DFT results

At the DFT (r2SCAN) level, chalcopyrite ZnSiAs2 (space group I-42d) shows a hole effective mass in the heaviest direction of 0.40 mₑ, an energy separation to the next band at the valence band maximum of 0.14 eV, a smallest energy separation to the next band among states near the valence band maximum of 0.06 eV and a splitting between the spin-up and spin-down valence band maxima of 0.00 eV.